Computed values

Sc2Cu2S3Se (C2) was studied in LDA, where its computed band gap equals 1.1 eV.
Within r2SCAN, Al2RhIr (P4/mmm) ((001) in-plane biaxial strain of +1%) is found to have a min. optical phonon freq. at Γ (imag. as negative) of 124.8 cm⁻¹.